Calculated properties

Crystal, Symmetry, Theory, Result
CrNiRu₃, P2₁/m, DFT (r2SCAN), Fermi-level DOS projected onto Cr 3d orbitals (per eV per Cr atom) 0.70; Fermi-level DOS projected onto Ni 3d orbitals (per eV per Ni atom) 0.62; Fermi-level DOS projected onto Ru 4d orbitals (per eV per Ru atom) 0.60
NiCo₄S₈, F4̄3m, DFT (r2SCAN), atomic volume 15.6 Å^3/atom
Th3P4-type La₃S₄, -, DFT (r2SCAN), lanthanum 5d occupation number per atom 1.8; lanthanum 4f occupation number per atom 0.2; centre of gravity of the occupied La 4f states with respect to the Fermi energy -3.04 eV; sulfur 3p occupation number per atom 4.6; centre of gravity of the occupied S 3p states with respect to the Fermi energy -4.51 eV
EuPb₂Bi, P4/mmm, r2SCAN+rVV10, Eu-projected spin moment magnitude from a calculation with spin-orbit coupling 6.85 μ_B